Relaxed structures from a DFT study of a free-standing 0.64 nm diameter [110] nanowire of Mo3Si (Pm-3n); 15 atoms per repeat

They can include metastable forms, forms that only their symmetry keeps from distorting, and reference structures, such as a clean host or a free molecule. Many lattices were held, and may come from another functional.

A wire (11 Mo and 4 Si atoms), relaxed in PBEsol:
15
Lattice="6.9143 0 0 0 16.7 0 0 -8.35 14.4626" pbc="T F F"
Mo 5.203 3.86 4.868
Si 3.417 5.819 5.881
Mo 4.538 1.923 6.022
Si 0.145 2.54 6.038
Mo 2.672 3.374 6.104
Mo 0.768 5.045 6.103
Mo 5.961 6.566 6.237
Mo 5.184 4.314 7.232
Mo 4.407 6.573 8.205
Si 3.304 2.545 8.437
Mo 0.78 3.384 8.365
Mo 2.684 5.051 8.353
Mo 5.825 1.93 8.459
Si 0.035 5.83 8.568
Mo 5.162 3.869 9.6

A wire (11 Mo and 4 Si atoms), relaxed in PBEsol:
15
Lattice="6.9143 0 0 0 16.7 0 0 -8.35 14.4626" pbc="T F F"
Mo 5.186 4.175 4.881
Si 0.079 2.562 5.946
Si 3.378 5.788 5.946
Mo 2.662 3.308 6.103
Mo 0.795 5.042 6.103
Mo 4.425 1.877 6.156
Mo 5.946 6.473 6.156
Mo 5.186 4.175 7.232
Mo 5.946 1.877 8.307
Mo 4.425 6.473 8.307
Mo 0.795 3.309 8.36
Mo 2.662 5.042 8.36
Si 3.378 2.562 8.516
Si 0.079 5.788 8.516
Mo 5.186 4.175 9.581

A wire (11 Mo and 4 Si atoms, net moment 0.3 μB), relaxed in r2SCAN:
15
Lattice="6.9143 0 0 0 16.7 0 0 -8.35 14.4626" pbc="T F F"
Mo 5.228 3.854 4.845
Si 3.444 5.792 5.854
Mo 4.516 1.914 6.003
Si 0.138 2.545 6.032
Mo 2.654 3.354 6.085
Mo 0.76 5.074 6.104
Mo 5.972 6.599 6.229
Mo 5.183 4.301 7.231
Mo 4.394 6.605 8.215
Si 3.312 2.553 8.443
Mo 0.798 3.362 8.384
Mo 2.692 5.081 8.352
Mo 5.848 1.921 8.476
Si 0.008 5.802 8.597
Mo 5.137 3.867 9.62
